Computed values

Q: What does RPBE give for a single Ir adatom at a B-type step on Ir(111) with Al in every other edge site (remark: the same calculation in r2SCAN+rVV10 missed its lab check on barriers; the adatom is metastable, as it's lower once it enters or rearranges the surface; the added element's arrangement is assumed)?
A: The energy barrier for adatom hops across the upper terrace is 0.304 eV, the ledge diffusion barrier, hopping at the foot of the step is 0.782 eV, the Ea for step descent by hopping (initial state at the upper step edge) is 0.707 eV, the EES (hopping), descent saddle relative to terrace saddle is -0.118 eV, the interlayer diffusion barrier by the exchange (push-out) mechanism, from the upper step edge is 0.198 eV and the EES (exchange), descent saddle relative to terrace saddle is -0.627 eV.

Task: estimate the PBEsol result for a single Cu adatom at a B step (with a triangular microfacet) of Au(111) (remark: the same calculation in r2SCAN+rVV10 missed its lab check on barriers).
Answer: energy barrier for adatom hops across the upper terrace 0.128 eV, ledge diffusion barrier, hopping at the foot of the step 0.266 eV, Ea for step descent by hopping (initial state at the upper step edge) 0.425 eV, EES (hopping), descent saddle relative to terrace saddle 0.224 eV, interlayer diffusion barrier by the exchange (push-out) mechanism, from the upper step edge 0.270 eV and EES (exchange), descent saddle relative to terrace saddle 0.068 eV